Fe4La2Ba6O15 (space group No. 9), Cd interstitial defect by r2SCAN+U => binding energy for single-Cd insertion -3.27 eV, relaxation volume of one Cd interstitial 24.8 Å3, Cd-induced change in net cell magnetic moment (one atom added) 0.00 Bohr magnetons